We ran r²SCAN+rVV10 on the band of the bend of OH bonded to two Al and Ru (mixed with the bend of OH bonded to two Al; the highest in wavenumber of 3 such; one mode per cell) at the reacting site after the step O-H* + Ru(EtCp)2 → O-Ru(EtCp)* + EtCpH on hydroxylated α-Al2O3(0001) (15.3 bridging OH/nm²) (1.4 nm² cell) (remark: not checked against measurements; the product may have lower forms) and found that its IR intensity per cell with the field normal to the surface is 13 km/mol. We ran r²SCAN on HSE06 geometries on Cl on O's site next to Li on Ga's site in beta-Ga2O3 (space group C2/m) (charge 0, spin 1/2, on the Ga site with 4 O at a mean 1.84 Å and the O site with 3 Ga at a mean 1.91 Å, about C1 symmetry, nucleus: Cl with 1 Li at 2.27 Å and 2 Ga at 2.33 to 2.35 Å, part of the defect, 3.01 Å from the atom with the most spin) and found that its eQV_zz/h for ³⁵Cl is 16.3 MHz and its atomic spin population (Voronoi partitioning) is 0.014 electrons.